DFT results

With PBEsol, we obtain for LuPdAl in P-62m (remark: doubtful) a D(E) averaged from about 0.2 eV below to about 0.2 eV above EF of 0.611 states/eV per atom. With PBEsol, we obtain for RhAl8 (100) in I4/mmm (4.2 Å thick) (remark: doubtful) a D(E) averaged from about 0.2 eV below to about 0.2 eV above EF of 0.614 states/eV per atom. With LDA, we obtain for Ti5CuNi2 in I4/mmm a V/N of 13 A^3/atom. Calculations on InAlTe3 in Cc with HSE06 yield a cell parameter a of 7.468 Å, a b of 13.20 Å, a cell length c of 7.381 Å, a density ρ of 4.987 g/cc, a nearest-neighbor distance averaged over all atoms of 2.633 Å and a β (conventional cell) of 106.2 °. Calculations on the (100) surface of RbNaO in P4/nmm (4.0 Å film) with SCAN (remark: doubtful: it includes the strain energy of another functional's geometry) yield a surface energy γ of 0.2 J/m^2. Calculations on a two-dimensional crystal of TiMnS4 in P2/m (1L nanosheet) with r²SCAN+rVV10 yield a cleavage energy of 0.3 J/m^2. Calculations on a vanadium-for-silicon substitution in Sn6SiO8 in F-43m (1/4 substitution) with r²SCAN+rVV10 (remark: doubtful: a missing or small moment may come from starting with too little spin, or none) yield a computed largest energy gap near the Fermi level of 1.440 eV and a computed energy gap between occupied and unoccupied states of 0.000 eV. Calculations on Mg2HfZr3N6 (010) in C2/m (9.5 Å thick) with r2SCAN yield a D(E) averaged from about 0.2 eV below to about 0.2 eV above EF of 0.385 states/eV per atom. Calculations on CsRbNp2Cu2S6 in Amm2 with r2SCAN (remark: doubtful: it includes the strain energy of another functional's geometry) yield a formation energy referenced to the Cmcm phases of CsNpCuS3 and RbNpCuS3 of 2.561 meV atom⁻¹. With mTASK, we obtain for GaAlSe3 in R3c a computed largest energy gap near the Fermi level of 1.453 eV and a computed energy gap between occupied and unoccupied states of 1.453 eV. Calculations on Hf2Pt2AlSb (110) in I-42d (8.8 Å thick) with r2SCAN yield a surface energy γ of 1.9 J/m^2. Calculations on Li2MgZrS4 in P2/m with HSE06 yield an average electron effective mass of 0.47 m₀. Calculations on FeCo3Ga2 (110) in P4/mmm (4.0 Å thick) with HSE12s (remark: doubtful: the cells may be in different spin or electronic states, so their differences needn't come from the stated change) yield a D(E) averaged from about 0.2 eV below to about 0.2 eV above EF of 0.257 states/eV per atom and a spin polarization near the Fermi level of 28.42 %. Calculations on Ag3CuAl2 in P3m1 with HSE06 yield a D(E) averaged from about 0.4 eV below to about 0.4 eV above EF of 0.249 states/eV per atom. With PBEsol, we obtain for RuCo4Al5 in P4/mmm a c33 of 342.5 GPa, a c44 of 143.7 GPa, a Hill-averaged Poisson ratio of 0.239, a speed of sound (longitudinal, polycrystalline) of 7.364 km/s, a polycrystalline transverse sound velocity of 4.314 km/s and a Debye temperature from elastic wave velocities of 627.7 K. Calculations on Nb3W3Mo in Cm with PBEsol yield a D(E) averaged from about 0.4 eV below to about 0.4 eV above EF of 0.600 states/eV per atom. Calculations on Sb4As2TeSe3 in Cm with HSE06+D3(BJ) (remark: doubtful: it includes the strain energy of another functional's geometry) yield a formation energy referenced to the C2/m phases of Sb2AsTe2 and Sb2AsSe2 of 12.56 meV atom⁻¹. With SG4, we obtain for Y4SiSe3 (100) in I4/mmm (14.3 Å thick) (remark: doubtful: it includes the strain energy of another functional's geometry) a surface energy γ of 0.7 J/m^2. With r2SCAN, we obtain for a neutral V_Co center in CoPt2Ni2 in R3m (simulation box of 35 atoms) a D(E) averaged from about 0.4 eV below to about 0.4 eV above EF of 0.887 states/eV per atom, a spin polarization near the Fermi level of -58.47 %, a total spin magnetic moment of the cell of 27.47 Bohr magnetons and a max. atomic spin moment ms of 2.181 Bohr magnetons. Calculations on Ta2WSe2Te4 in P3m1 with rev-vdW-DF2 yield a D(E) averaged from about 0.4 eV below to about 0.4 eV above EF of 0.578 states/eV per atom. With MS-B86bl, we obtain for the (11-20) surface of NbAuAl in P-6m2 (8.7 Å film) a D(E) averaged from about 0.2 eV below to about 0.2 eV above EF of 0.508 states/eV per atom. Calculations on Ba3Ga2Si4 (110) in C2/m (7.9 Å thick) with HSE06 yield a D(E) averaged from about 0.2 eV below to about 0.2 eV above EF of 0.300 states/eV per atom. Calculations on a neutral V_Zr center (next to 1 N) in Zr2Nb2CN in P4mm (simulation box of 24 atoms) with LDA yield a D(E) averaged from about 0.4 eV below to about 0.4 eV above EF of 0.778 states/eV per atom. With r2SCAN, we obtain for an I_Se center in Cs4KCuO2Se in P4/mmm (1/4 substitution) a substitution energy E_sub of 0.4 eV. Calculations on a Hf_Ti center in Ti2InS in R-3m (1/14 substitution) with r2SCAN yield a cell parameter a of 3.413 Å, a cell length c of 21.37 Å, a mean distance between the dopant and its 3 nearest neighbours of 2.479 Å and a per-atom volume change ΔV/V0 of 1.015 %. Calculations on Rb4Au2O in C2/m with mBEEF (remark: doubtful: it includes the strain energy of another functional's geometry) yield a formation enthalpy of -0.7 eV/atom. Calculations on the (11-20) surface of In3Al2N4As in R3m (3.5 Å film) with PBEsol yield an E_vac − E_VBM of 5.6 eV. Calculations on AlB2-type ScB2 with r2SCAN yield a D(E) averaged from about 0.4 eV below to about 0.4 eV above EF of 0.265 states/eV per atom. With PBEsol, we obtain for Al substituting for In (site 2 of 5) in In5GaP3As3 in Pm (1 in 10) a substitution energy E_sub of -0.6 eV. With r²SCAN+D3(BJ)-ATM, we obtain for Ti5Ir6Zn (001) in Immm (12.3 Å thick) a computed energy gap of 0.0 eV. With PBEsol, we obtain for a neutral Ni_Sn center in UNi4Sn in F-43m (simulation box of 24 atoms) (remark: doubtful) a total spin magnetic moment of the cell of 0.002 Bohr magnetons. With LDA, we obtain for P substituting for S in Cu2ZnAsS4 in I-42m (1 in 16) a D(E) averaged from about 0.4 eV below to about 0.4 eV above EF of 0.302 states/eV per atom.